Computed values

When the recoil ejection of O from the surface of bare wurtzite ZnO(10-10) (kick along the outward normal to the O atom, which has 3 O-Zn bonds to the surface and is outermost, 1.34 nm² cell at 0 K, one trajectory after a recoil of 7.07 eV) is calculated with r2SCAN molecular dynamics, the net upward shift of the oxygen atom 82.11 fs into the trajectory is 3.51 Å.
When a C atom (bonded to O and 2 C, and to Mo of the surface) of intact adsorbed acetone on bare Mo(110) (coverage 0.89 per nm²) is calculated with PBEsol ΔSCF on r2SCAN+rVV10 geometries, the C 1s XPS peak position on a Fermi-referenced binding-energy scale calibrated with one measured line is 285.27 eV.
When Ge on Hf's site in HfZrO4 (space group P-1) (an ordered alloy) is calculated with DD-RSH-CAM, the shortest Ge–O bond length, q = +2 is 1.80 Å, the displacement of Ge from the lattice site in charge state +2 is 0.25 Å, the shortest Ge–O bond length, q = 0 is 1.85 Å, the displacement of Ge from the lattice site in charge state 0 is 0.20 Å, the shortest Ge–O bond length, q = -2 is 1.91 Å and the displacement of Ge from the lattice site in charge state -2 is 0.34 Å.
When the reaction MoF6 → MoF6* (between the inhibitors) at a full inhibitor layer of aniline (bound by aniline → C6H6N* + ½ H2; 4.5 per nm²) on bare (100) face of TiN (1.78 nm² cell) is calculated with optB88-vdW//r2SCAN+rVV10 (remark: not checked against measurements; the adsorbed precursor is ionized, so this holds only at about one per cell; the top may be a constrained point on the way into the layer), the Ea from the adsorbed state is 1.50 eV.